Formula & Symmetry & Case & Functional & Remark & Result \\
\hline
orthorhombic RhVAs & Pnma, no. 62 & - & r²SCAN & - & vibrational free energy (50 K) 35 meV/atom; vibrational free energy (100 K) 33 meV/atom; vibrational free energy (200 K) 18 meV/atom; vibrational free energy (298 K) -7 meV/atom; vibrational free energy (600 K) -128 meV/atom; vibrational free energy (1000 K) -347 meV/atom \\
Ruddlesden-Popper Sr2ZrO4 & I4/mmm & electrons & r²SCAN + spin-orbit coupling & - & Seebeck coefficient at 300 K (doping 1e+18 per cm³) -521 μV/K; Seebeck coefficient at 300 K (doping 1e+19 per cm³) -324 μV/K; Seebeck coefficient at 300 K (doping 1e+20 per cm³) -134 μV/K; Seebeck coefficient at 300 K (doping 1e+21 per cm³) -18 μV/K \\
monoclinic SmTlP$_{2}$Se$_{6}$ & P2$_{1}$, no. 4 & - & r²SCAN+rVV10 and r²SCAN & - & elastic constant (C46) 2.3 GPa \\
monoclinic Co$_{2}$Cs$_{3}$F$_{9}$ & C2/c, no. 15 & - & r²SCAN+U & - & isochoric specific heat at 298 K 0.449 J/(g K) \\
Mg2HgSe3 & Cc & - & r²SCAN+rVV10 and r²SCAN & - & elastic constant (C46) -6.8 GPa \\
monoclinic GaZnAgSe$_{3}$ & Cm, no. 8 & p-type conduction & r²SCAN + spin-orbit coupling & The undoped crystal's own electrons and holes change the coefficient by 10 μV/K or more up to 10¹⁸ per cm³ at 600 K and up to 10¹⁹ at 900 K, and the second set's often at heavier doping and lower temperature too. Those values, of which some even have their sign reversed, hang on the gap, and on giving electrons and holes the same relaxation time. r2SCAN usually makes a gap too narrow. HSE06 gives these bands a gap of 1.14 eV & highest power factor over relaxation time (300 K) 13 ×10¹⁰ W/(m K² s); highest power factor over relaxation time (600 K) 24 ×10¹⁰ W/(m K² s); highest power factor over relaxation time (900 K) 33 ×10¹⁰ W/(m K² s) \\
orthorhombic AlScGe & Cmcm, no. 63 & - & r²SCAN & - & phonon energy below which half of the resistivity at 77 K lies 18 meV \\
LaPtSbO6 & P312 & - & r²SCAN & - & highest phonon frequency 687 cm-1; highest longitudinal phonon frequency at gamma 685 cm-1; mean phonon frequency 367 cm-1; Debye temperature of the mean phonon frequency 704 K; widest phonon gap 137 cm-1; zero point energy 68.3 meV/atom \\
monoclinic AlLiP$_{2}$S$_{6}$ & C2/c, no. 15 & p-type conduction & HSE06 + spin-orbit coupling & - & Seebeck coefficient at 300 K (doping 1e+18 per cm³) 650 μV/K; Seebeck coefficient at 300 K (doping 1e+19 per cm³) 452 μV/K; Seebeck coefficient at 300 K (doping 1e+20 per cm³) 257 μV/K; Seebeck coefficient at 300 K (doping 1e+21 per cm³) 82 μV/K \\
CuGaSeS & Cc & - & r²SCAN & - & rms displacement along one axis at 0 K (Cu) 0.052 Å; rms displacement along one axis at 0 K (Ga) 0.043 Å; rms displacement along one axis at 0 K (Se) 0.041 Å; rms displacement along one axis at 0 K (S) 0.049 Å \\
triclinic WBa$_{2}$N$_{3}$ & P$\bar{1}$, no. 2 & temperature: 600 K & r²SCAN & - & lattice thermal conductivity 1.4 W/(m K); isotopically pure lattice thermal conductivity 1.4 W/(m K); lattice thermal conductivity in 100 nm grains 1.2 W/(m K); lattice thermal diffusivity 0.73 mm²/s; isochoric heat capacity 1.98 MJ/(m³ K); heat capacity weighted anharmonic linewidth percent of frequency 5.1 \\
orthorhombic PdNa$_{2}$S$_{2}$ & Cmc2$_{1}$, no. 36 & - & r²SCAN & - & rms displacement along one axis at 0 K (Na) 0.073 Å; rms displacement along one axis at 0 K (Pd) 0.038 Å; rms displacement along one axis at 0 K (S) 0.054 Å \\
monoclinic CdSbP & C2, no. 5 & conduction electrons & HSE06 + spin-orbit coupling & - & Seebeck coefficient at 300 K (doping 1e+18 per cm³) -356 μV/K; Seebeck coefficient at 300 K (doping 1e+19 per cm³) -171 μV/K; Seebeck coefficient at 300 K (doping 1e+20 per cm³) -62 μV/K \\
trigonal AlGaTeS & P3m1, no. 156 & - & r²SCAN and r²SCAN+rVV10 & - & highest polar longitudinal frequency 413 cm-1 \\
orthorhombic ZrGeSeS$_{3}$ & Cmc2$_{1}$, no. 36 & - & r²SCAN+rVV10 & - & vibrational free energy (50 K) 39 meV/atom; vibrational free energy (100 K) 36 meV/atom; vibrational free energy (200 K) 21 meV/atom; vibrational free energy (298 K) -5 meV/atom; vibrational free energy (600 K) -125 meV/atom; vibrational free energy (1000 K) -342 meV/atom \\
orthorhombic IrY$_{3}$O$_{7}$ & Cmcm, no. 63 & - & r²SCAN & - & net magnetic moment 0.00 μB/atom \\